compound	method	remark	adatom–Ir bond length (shortest) at the most stable site [Å]	Δz from the clean surface's topmost atom, at the most stable binding site [Å]	net Bader charge at the lowest-energy adsorption site [e]	magnitude of the Hirshfeld atomic spin population N↑ − N↓ of the adatom at the minimum-energy site [μB]	hcp−fcc hollow-site energy difference [eV]
a single Ni adatom on Ir(111) under 1.5% of biaxial tension	r2SCAN+rVV10	functionals disagree on its spin	2.41	1.76	0.34	1.04	-0.064